First-principles data

harmonic transition-state theory on r2SCAN+rVV10//rev-vdW-DF2 gives the reaction AlH2(N(CH3)2)* → AlH(N(CH3)2)* + H* on Al/Cu-terminated η2-CuAl(001) (axes b < c < a) (remark: the same calculation in rev-vdW-DF2 missed its lab check on barriers) a log10 kf(200 °C) in s⁻¹ of 5.9, a log10 kf(300 °C) in s⁻¹ of 7.1, a log10 kf(400 °C) in s⁻¹ of 8.0, a common logarithm of the rate constant of the back reaction in s⁻¹ per site, at 300 °C and unit coverages of 9.6 and a log10 of the reaction probability per gas-surface collision at 300 °C of 0.0.

DFT (PBEsol) gives the band of the O-H stretch of hydrogen-bonded OH bonded to two Hf (4 modes per cell) on hydroxylated (001) face of monoclinic-phase HfO₂ with bridge-bonded OH at an areal density of 7.6 nm⁻² (simulation cell of 1.1 nm²) (remark: not checked against measurements; rough, from few k-points) a per-cell infrared absorption intensity summed over x and y in the surface plane of 5300 km/mol.

DD-PBE0 on HSE06 geometries predicts that the N-Ti pair (NC–TiSi) in 4H-SiC (4H polytype, charge 0, spin 1/2, on the hexagonal site of C and the quasi-cubic site of Si, about Cs symmetry, nucleus: Si with 4 C at 1.85 to 1.91 Å, 3.22 Å from the atom with the most spin, mean of 2 alike) has a ∫(ρ↑ − ρ↓) dV over the atom's Voronoi cell of 0.007 electrons.

DLPNO-CCSD(T)/CBS//B3LYP-D4 plus ωB97M-V/SMD solvation predicts that the aqueous cleavage of the Si-Si bond of SiF3-SiH2CH3 (a cluster model of carbon-doped silicon) by water (model with 3 extra explicit waters, reacting associatively in pure water) (remark: this method missed its lab check; the change with temperature is unreliable; a lower path may exist) has a log10(k_Eyring/s⁻¹) per bond at 80 °C in pure water of -10.1 and a log10(k_Eyring/s⁻¹) per bond at 160 °C in pure water of -7.5.

transition-state theory on rev-vdW-DF2//r2SCAN+rVV10 gives the etch step Br2(g) → Br (on 1 In) + Br (on 1 P) (Br2 breaking its Br-Br bond) on unpassivated InP(110) surface (cell area 1.47 nm²) (remark: not checked against measurements; the saddle may be that of another motion) a lg(k/s⁻¹) at 25 °C, reactant already adsorbed of 10.6, a lg(k/s⁻¹) at 250 °C, reactant already adsorbed of 11.3 and a lg(k/s⁻¹) at 600 °C, reactant already adsorbed of 11.7.

rev-vdW-DF2 predicts that the reaction CH3CCH* + O* → CH2CCH* + OH* on Ir(100) (remark: this method missed its lab check) has an Ea relative to separately adsorbed reactants of 1.09 eV.

r2SCAN on HSE06 geometries predicts that the Ge-N pair (Ge_Ga–Nᵢ) in wurtzite GaN (P6₃mc) (charge +1, spin 1/2, about C1 symmetry, nucleus: Ge with 4 N at 1.80 to 1.88 Å, part of the defect, 2.66 Å from the atom with the most spin) (remark: the sign means little, as η is near 1) has an e²qQ/h of ⁷³Ge of 14.4 MHz.

hybrid DFT (HSE06) predicts that the C-Na pair (C_Si–Naᵢ) in diamond cubic Si (total magnetic moment 0 μB for q = +1 and 1 μB for q = 0) (remark: one charge is never the lowest (negative U); the pair isn't bound at some charges; one vibration describes it poorly; such values missed their lab check) has a SHR in charge state +1, from the geometry of charge state 0 of 26, a ħΩ (charge +1, +1/0 configuration coordinate) of 41 meV and a ħΩ (charge 0, +1/0 configuration coordinate) of 18 meV.

harmonic transition-state theory on rev-vdW-DF2 predicts that F abstraction from ZrF₄* by adsorbed Al(CH₃CH(CH₂)CH₃)2, giving Al(CH₃CH(CH₂)CH₃)2F* and ZrF₃*, on D023-structured ZrAl₃(110) with Al termination (remark: this method missed its lab check on barriers; the saddle has no imaginary mode on a rigid slab) has a log10 of the forward rate coefficient in s⁻¹ per surface site at 200 °C, for unit coverages of the reactants of 3.5, a log10 of the forward rate coefficient in s⁻¹ per surface site at 300 °C, for unit coverages of the reactants of 5.3, a log10 of the forward rate coefficient in s⁻¹ per surface site at 400 °C, for unit coverages of the reactants of 6.6 and a common logarithm of the rate constant of the back reaction in s⁻¹ per site, at 300 °C and unit coverages of 10.0.

optB86b-vdW on r2SCAN geometries gives vanadium diffusion by exchange with a vacancy in Nb₂N (P3̄1m) (substitutional on the Nb site, paired with V_Nb) (remark: the same calculation in r2SCAN missed its lab check) an extrinsic diffusion activation energy (fixed vacancy concentration) of 2.80 eV.

transition-state theory with Eckart tunneling on PBE0-D3(BJ)//ωB97X-D3(BJ) predicts that the protolytic elimination of CH₄ from BF₂CH₃ + HF to form BF₃ in the gas phase (remark: the same calculation in ωB97M-V missed its lab check on rates) has a log₁₀ of the rate coefficient in cm³ molecule⁻¹ s⁻¹ at 100 °C in the high-pressure limit of -27.1, a log₁₀ of the rate coefficient in cm³ molecule⁻¹ s⁻¹ at 200 °C in the high-pressure limit of -24.4, a log₁₀ of the rate coefficient in cm³ molecule⁻¹ s⁻¹ at 300 °C in the high-pressure limit of -22.6 and a log₁₀ of the rate coefficient in cm³ molecule⁻¹ s⁻¹ at 400 °C in the high-pressure limit of -21.2.

DFT (r2SCAN) gives an additional C atom in a-Ta₄N (in one cell, at the highest saddle of the easiest endless path, with nearby atoms Ta 2.03, Ta 2.04, Ta 2.25, Ta 2.26, Ta 2.28 Å away, without zero-point energy) (remark: not checked against measurements; for H in metallic glasses such barriers are mostly above the measured ones; a learned potential made the glass) an activation energy for permeation per atom, referenced to carbon in diamond of 0.65 eV.

DFT (r2SCAN) predicts that a vacancy of Ge in alpha-quartz GeO2 (P3121) (net spin 1 μB at charge -1 and 0 μB at charge -2, in a metastable form at charge -1) (remark: one charge is never the lowest (negative U); such values missed their lab check) has a lattice relaxation energy in charge state -2, starting from the relaxed structure of charge state -1 of 1.62 eV.

r2SCAN+rVV10 predicts that the reaction O-H* + SiCl4 → O-SiCl3* + HCl (first ligand exchange) on hydroxylated β-Ga₂O₃(010) facet with 5.8 terminal OH and 5.8 bridging OH per square nanometre (simulation cell of area 1.37 nm²) (remark: not checked against measurements; includes a rearrangement of the surface; other bonds change too) has an energy change on reactant adsorption (adsorbed minus separated) of -1.20 eV.

r2SCAN+rVV10 predicts that a Zr monomer on Cu(111) (remark: this method missed its lab check on metal adatoms; functionals disagree on its spin) has an adatom binding energy relative to the free atom (negative = bound) of -4.101 eV.

rev-vdW-DF2 predicts that the reaction Ta(NH3)(Cp)* → Ta(Cp)* + NH3* on N-terminated ε-TaN(10-11) (remark: this method missed its lab check; the barrier may be far too high, as the path may not begin at the reactant's lowest pose) has an ETS − EIS, with the adsorbed reactant as initial state of 0.78 eV.